Calculations on a pair made of a H interstitial defect and a missing Al atom in theta-Al₂O₃ [C2/m, monoclinic] with HSE06 (remark: v_Al–H_i(-4) may not be converged; v_Al(-3) may not be converged) yield an E_bind (n-type limit, EF = Ec, positive = bound) of -0.77 eV.
Calculations on Sn on Hf's site next to interstitial F in monoclinic HfO2 [P21/c] with r2SCAN (remark: Sn_Hf–F_i can rearrange into a lower defect; the host may rearrange around F_i(0); F_i can rearrange into a lower defect) yield an E_bind (Sn_Hf⁰ + Fᵢ⁰ → (Sn_Hf–Fᵢ)⁰, positive = bound) of 0.01 eV.
With PBE0, we obtain for a pair made of substitutional Ca on the Zr site and substitutional Ca on the Zr site in monoclinic ZrO₂ [P2₁/c, monoclinic] (remark: the host may rearrange around Ca_Zr–Ca_Zr(-2); the host may rearrange around Ca_Zr(0)) an E_bind (Ca_Zr²⁻ + Ca_Zr⁰ → (Ca_Zr–Ca_Zr)²⁻, positive = bound) of 0.81 eV.
With HSE06, we obtain for a pair made of a Cu interstitial defect and substitutional B on the Si site in alpha-quartz SiO₂ [P3₂21, trigonal] an E_bind (p-type limit, EF = Ev, positive = bound) of 0.72 eV, an E_bind (EF = Ev + Eg/2, positive = bound) of 1.56 eV and an E_bind (neutral pair from neutral constituents, positive = bound) of 6.13 eV.
Calculations on Cl on O's site next to In on Ga's site in beta-Ga2O3 [C2/m] with HSE06 yield an E_bind (Cl_O⁺ + In_Ga⁰ → (Cl_O–In_Ga)⁺, positive = bound) of -0.14 eV.
With HSE06, we obtain for a pair made of substitutional W on the Hf site and substitutional Ga on the Hf site in HfZrO₄ [Pc, monoclinic] (modeled as an ordered alloy) (remark: some electrons of Ga_Hf–W_Hf(-7) may be the host's own; Ga_Hf–W_Hf(-7) may not be converged; the host may rearrange around Ga_Hf–W_Hf(-7); some electrons of Ga_Hf(-3) may be the host's own; the host may rearrange around Ga_Hf(-3); some electrons of W_Hf(-6) may be the host's own; W_Hf(-6) may not be converged; the host may rearrange around W_Hf(-6); a level of Ga_Hf–W_Hf may be missing) an E_bind (n-type limit, EF = Ec, positive = bound) of -0.53 eV.
Calculations on a pair made of substitutional Mg on the Si site and a C-on-Si antisite defect in 4H-SiC with r2SCAN yield an E_bind (C_Si⁰ + Mg_Si⁺ → (C_Si–Mg_Si)⁺, positive = bound) of 0.48 eV, an E_bind (C_Si⁰ + Mg_Si⁰ → (C_Si–Mg_Si)⁰, positive = bound) of 0.47 eV, an E_bind (C_Si⁰ + Mg_Si⁻ → (C_Si–Mg_Si)⁻, positive = bound) of 0.42 eV and an E_bind (C_Si⁰ + Mg_Si²⁻ → (C_Si–Mg_Si)²⁻, positive = bound) of 0.06 eV.